According to RPBE//rev-vdW-DF2, the surface reaction CH2CH_ads → C2H2_ads + H_ads on single-crystal Ru(10-15) (remark: not checked against measurements) has a reaction energy E_rxn, non-interacting separate adsorbates of -0.60 eV.
At the optB88-vdW//rev-vdW-DF2 level, the decomposition of surface-bound BH3 to surface-bound BH2 and H on Mo(110) with 6.2 coadsorbed Br atoms per nm² (lateral cell area: 1.12 nm²) (remark: not checked against measurements) shows a reaction energy E_rxn, non-interacting separate adsorbates of -0.24 eV.
At the rev-vdW-DF2//r²SCAN+rVV10 level, the reaction O-H* + SiMe2(C2H4CF3)(NMe2) → O-SiMe2(C2H4CF3)* + HNMe2 (SiMe2(C2H4CF3)(NMe2) = (dimethylamino)dimethyl(3,3,3-trifluoropropyl)silane) on methylated a-SiO2 representing SiOCH, with surface densities of 2.8 nm⁻² for Si-CH3 and 1.4 nm⁻² for OH (slab cell with a surface area of 1.45 nm²) (remark: not checked against measurements; one patch of a glass that a learned potential made; the slab may have a lower form) shows a reaction energy from the separated reactants to the adsorbed products of -1.44 eV, an overall energy change of reaction from isolated reactants to isolated products of -1.11 eV and a desorption energy E_des of the gas-phase product of 0.33 eV.
At the optB88-vdW//rev-vdW-DF2 level, CH3* → CH2* + H* on CH3-precovered Ir(111) (7.8 CH3/nm²) (lateral cell area: 1.03 nm²) (remark: not checked against measurements; the layer rearranges into a higher form than its reference, and a lower one may exist; an adsorbed state may be short-lived) shows a reaction energy E_rxn, non-interacting separate adsorbates of 0.12 eV.
At the r²SCAN+rVV10 level, the reaction N-H* + SiMe2Cl2 → N-SiMe2Cl* + HCl (SiMe2Cl2 = dichlorodimethylsilane) on amorphous Si3N4 film surface with NH2 and NH site densities of 4.3 and 4.3 nm⁻², respectively (slab cell with a surface area of 1.16 nm²) (remark: not checked against measurements; its edge-sharing tetrahedra may be unusually reactive; one patch of a glass that a learned potential made; other bonds change too; the slab has a lower form) shows an overall energy change of reaction from isolated reactants to isolated products of -0.20 eV.
According to optB88-vdW//rev-vdW-DF2, the elementary step Al(C2H5)3* + Ti(CH3)Cl3* → Al(C2H5)3Cl* + Ti(CH3)Cl2* on the Al-terminated (110) surface of γ-TiAl (remark: this method puts whole depositions too far uphill) has a reaction energy E_rxn, non-interacting separate adsorbates of 0.35 eV.
According to rev-vdW-DF2, the reaction star-C4* → CCC* + C* on Al/Sc-terminated Al3Sc(111) (star-C4: three bare carbon atoms around a fourth) (remark: not checked against measurements; an adsorbed atom has sunk below the surface) has a reaction energy E_rxn, non-interacting separate adsorbates of -0.46 eV.
According to r²SCAN+rVV10, the etch step (*Ge)(*Si)(*SiF)SiF + F2(g) → (*Ge)(*Si)SiF2 + *SiF2 (F2 breaking the Si-Si dimer bond; Ge in place of one of the site's Si neighbours) on Si(100)-(2×1):F with one F on each dimer atom (A = 1.18 nm² per surface cell) (remark: not checked against measurements) has a reaction energy referenced to the separated reactants of -8.56 eV.